Q: What does SevenNet-l3i5 (machine-learned potential) give for MgPd3Cu2 (P-3m1)?
A: The volume is 14.4 Å³/atom.

Task: estimate the PBEsol+D3 result for Sr4BiSbBr2 (P21/m) (2 + 2 superlattice).
Answer: volume 34.7 Å³/atom

Task: estimate the SevenNet-l3i5 (machine-learned potential) result for MoPt3 (Pm-3m, No. 221).
Answer: volume 15.7 Å³/atom

Task: estimate the DFT-r2SCAN result for BaLi2Ga (R-3m).
Answer: volume 27.0 Å³/atom